According to r2SCAN+rVV10, orthorhombic Ta$_{2}$NiSe$_{5}$ has a net spin moment of 0.00 μB per atom.
According to r²SCAN, TlBaBiWO$_{6}$ [R3] has a net spin moment of 0.00 μB per atom.
At the r2SCAN+U level, AgMg8Ni15O24 [Cm] (remark: the magnetic order is undecided) shows a net spin moment of 0.02 μB per atom.
According to r²SCAN, TiNbGaGe$_{3}$ [C2] has a net spin moment of 0.00 μB per atom.
At the HSE06 level, BaCu$_{8}$In$_{7}$O$_{15}$F [Cm] shows a net spin moment of 0.00 μB per atom.
At the HSE06 level, Ba$_{4}$Pb$_{3}$TiO$_{12}$ [Im-3m] shows a net spin moment of 0.00 μB per atom.
At the r²SCAN level, LaSc$_{12}$Zr$_{3}$N$_{16}$ [I4/mmm] shows a net spin moment of 0.00 μB per atom.
According to r2SCAN+rVV10, MnTe$_{2}$ [P-3m1] has a net spin moment of 1.05 μB per atom.
At the revTPSS level, Hf$_{3}$Os$_{2}$AuIn [Cmmm] shows a net spin moment of 0.00 μB per atom.
At the r²SCAN level, Ag$_{2}$S [P4$_{3}$2$_{1}$2] shows a net spin moment of 0.00 μB per atom.
At the r²SCAN level, Be$_{2}$GaGe$_{2}$N$_{5}$ [C222$_{1}$] shows a net spin moment of 0.00 μB per atom.
At the r²SCAN level, CaMg$_{2}$ [P6$_{3}$/mmc] shows a net spin moment of 0.00 μB per atom.
According to r²SCAN, NbO(AsO4) [P212121] has a net spin moment of 0.00 μB per atom.
At the HSE06 level, Mg3WN4 [Cm] shows a net spin moment of 0.00 μB per atom.
According to r²SCAN, Ta$_{2}$O$_{5}$ [I-4m2] has a net spin moment of 0.00 μB per atom.
At the r2SCAN+U level, MoO$_{3}$-II [P2$_{1}$/m] shows a net spin moment of 0.00 μB per atom.
According to r²SCAN, CsPd$_{2}$As$_{2}$ [C2/m] has a net spin moment of 0.00 μB per atom.
According to HSE06, Ni6V2O9 [P-1] has a net spin moment of 0.00 μB per atom.
At the HSE06+D3 level, ilmenite-type TiSnO$_{3}$ [R-3] shows a net spin moment of 0.00 μB per atom.
At the r²SCAN level, Ir$_{7}$Zn$_{4}$As$_{6}$ [Im-3m] shows a net spin moment of 0.00 μB per atom.
At the PBEsol level, Hf3Ir2CuInSb2 [Imm2] shows a net spin moment of 0.00 μB per atom.
According to r²SCAN, Bi$_{16}$O$_{25}$ [P1] has a net spin moment of 0.00 μB per atom.
According to r²SCAN, CsTa2Se4 [Pmmn] has a net spin moment of 0.00 μB per atom.
At the r²SCAN level, CaNi$_{9}$Rh$_{3}$Ge$_{2}$As$_{5}$ [Pm] shows a net spin moment of 0.00 μB per atom.
At the r²SCAN level, ZnBeF4 [Cmcm] shows a net spin moment of 0.00 μB per atom.
At the HSEsol level, In$_{15}$BSbAs$_{15}$ [R3m] shows a net spin moment of 0.00 μB per atom.
At the r2SCAN+U level, FeTi$_{2}$VO$_{6}$ [P1] shows a net spin moment of 0.00 μB per atom.
At the HSEsol level, chalcopyrite CuInTe$_{2}$ shows a net spin moment of 0.00 μB per atom.
At the r²SCAN level, ordered In$_{1.75}$Ga$_{0.25}$O$_{3}$ [C2/c] shows a net spin moment of 0.00 μB per atom.
According to r2SCAN+U, KCu$_{3}$Ni$_{3}$Ga(P$_{2}$O$_{7}$)$_{4}$ [P2] has a net spin moment of 0.02 μB per atom.
At the r2SCAN+rVV10 level, Rh8CdZn7Sb8 [Fm-3m] shows a net spin moment of 0.00 μB per atom.
According to r²SCAN, LiMg$_{2}$ZnInO$_{5}$ [P1] has a net spin moment of 0.00 μB per atom.